NiZnZrO4 (C2)
functional: PBE+U
E$_{form}$: -2.37 eV per atom

In2O3 (Pbcn)
functional: PBE
E$_{form}$: -1.47 eV per atom
experimental value: In2O3 (cubic, Ia-3): formation enthalpy -925.79 kJ/mol (298.15 K)

La$_5$MnOs$_3$O$_{16}$ (P$\bar{1}$)
functional: PBE+U
E$_{form}$: -2.80 eV per atom

In$_2$Ga$_3$AlP$_6$ (P3m1)
functional: PBEsol
E$_{form}$: -0.33 eV per atom